{"formula": "NHN adsorbed on the Ru (10-11) facet", "xc": "RPBE//rev-vdW-DF2", "remark": "the same calculation in rev-vdW-DF2 missed its lab check", "reaction energy of formation from gaseous NH3 and gaseous H2 [eV]": 1.29}
{"formula": "quartz (SiO2)", "sg": "P3221", "case": "nitrogen interstitial (N_i), charge -2, spin 1/2, about C1 symmetry, nucleus: Si with 4 O at 1.68 to 1.74 Å and 1 N at 1.76 Å, 1.76 Å from the atom with the most spin", "xc": "r2SCAN on HSE06 geometries", "remark": "this charge is never the stable one", "local spin population from Voronoi analysis [electrons]": -0.004}
{"formula": "W(NtBu)2(NMe2)2 adsorbed on hydroxylated monoclinic HfO2(-111), with 2.3 terminal OH and 2.3 bridging OH per nm²", "case": "molecularly adsorbed at 0.57 per nm²", "xc": "rev-vdW-DF2//r2SCAN+rVV10", "remark": "not checked against measurements; at best metastable, as a reacted form is lower in r2SCAN+rVV10", "adsorption energy (negative if bound) [eV]": -1.42}
{"formula": "amorphous oxide with a metal composition of In:Ga:Zn = 2:2:1", "case": "28 Ga atoms, non-defective cell, melt-quench realization 2", "xc": "r2SCAN", "remark": "not checked against measurements; a learned potential made the glass", "initial-state ΔBE(Ga 1s), avg. of the 21 atoms bonded to 4 O vs. avg. of all Ga [eV]": 0.03, "initial-state ΔBE(Ga 1s), avg. of the 7 atoms bonded to 5 O vs. avg. of all Ga [eV]": -0.09}
{"formula": "amorphous In-Ga oxide (In:Ga = 1:1)", "case": "O atom (bonded to 1 In and 2 Ga; 2.97 Å from the defect) at interstitial H (charge -1; as H on metal; nearest metals In at 1.9 Å, In at 2.0 Å, Ga at 2.6 Å, In at 2.9 Å and Ga at 3.4 Å)", "xc": "r2SCAN", "remark": "not checked against measurements; a learned potential made the glass; usually not the lowest form at this charge; includes a lasting rearrangement of the glass; without the cell's charged background, about 0.2 eV higher per unit of positive charge; with the core hole its sign may differ", "initial-state O 1s core-level binding energy shift relative to the O average in the defect-free film [eV]": -0.10, "initial-state O 1s core-level binding energy shift relative to the same atom in the defect-free structure [eV]": -0.12}
{"formula": "alpha-Al2O3", "case": "copper interstitial (Cu_i), charge 0, spin 1/2, about C1 symmetry, nucleus: Cu with 6 O at 2.01 to 2.35 Å and 2 Al at 2.12 to 2.28 Å, part of the defect, 2.12 Å from the atom with the most spin", "xc": "HSE06", "remark": "not checked against measurements; this charge is never the stable one", "e²Qq/h for ⁶³Cu [MHz]": -13.3, "quadrupolar asymmetry parameter ηQ": 0.43}
{"formula": "NCH2CHN* on Al/Ni-terminated NiAl(110)", "xc": "r2SCAN+rVV10//rev-vdW-DF2", "remark": "the same calculation in rev-vdW-DF2 missed its lab check", "formation energy taking NH3(g), CH4(g) and H2(g) as reference states [eV]": 2.84}
{"formula": "gaseous RuF2(CO)4⁺", "case": "doublet, cation of: tetracarbonyldifluororuthenium", "xc": "ωB97X-D3(BJ)", "ZPE correction [eV]": 1.037}
{"formula": "polar orthorhombic (Pca21) ZrO2 with Ni on 9.38% of the cation sites and compensating vacancies on 4.69% of the O sites", "case": "stress-free, one quasi-random Zr29Ni3O61 cell, uniform polarization reversal with oxygen crossing the cation planes, through Pbcm", "xc": "r2SCAN", "remark": "not checked against measurements", "polarisation switching barrier [meV per formula unit]": 150.4, "E_reversed − E_initial (dopants fixed in place) [meV per formula unit]": 38.3, "half the switched polarization along c [μC/cm²]": 73.3}
{"formula": "amorphous Ta2O5 with 4.7 OH/nm²", "case": "HfCl4 adsorbed on a full inhibitor layer of butanethiol (bound by BuSH + OH* → C4H9S* + H2O; 3.1 per nm²), A = 1.27 nm² per cell", "xc": "optB88-vdW//r2SCAN+rVV10", "remark": "not checked against measurements; one patch of a glass that a learned potential made; the slab has a lower form", "adsorption energy for molecular (undissociated) adsorption, negative if favourable [eV]": -1.43}
{"formula": "bond scission of adsorbed C2H5 that gives CH3* and CH2* on the Al-terminated (100) surface of RuAl", "xc": "r2SCAN+rVV10//rev-vdW-DF2", "remark": "not checked against measurements", "ΔrE for separately adsorbed species [eV]": 0.60}
{"formula": "bare Mo(110)", "case": "reaction [C4H7O]* + Ru(EtCp)2 → EtCp* + [C4H7O]Ru(EtCp)* (Ru(EtCp)2 = bis(ethylcyclopentadienyl)ruthenium) at a full inhibitor layer of butanal (bound by butanal → C4H7O* + ½ H2; 5.9 per nm²), 1.54 nm² cell", "xc": "rev-vdW-DF2//r2SCAN+rVV10", "remark": "not checked against measurements; from a constrained structure, not a true saddle", "ΔETS (vs. separated reactants) [eV]": 8.20, "activation energy from the adsorbed state [eV]": 8.73}